DFT results

Crystal & Symmetry & Theory & Elastic stiffness constant C$_{44}$ [GPa] & Poisson's ratio (Hill) & v$_{L}$ (polycrystal) [km s⁻¹] & Polycrystalline transverse sound velocity [km s⁻¹] & Debye temperature derived from elastic moduli [K] \\
\hline
ZnLi$_{4}$N$_{2}$ & R$\bar{3}$m, rhombohedral & PET-OMAD-S (machine-learned potential) & 42.12 & 0.221 & 6.772 & 4.051 & 616.9 \\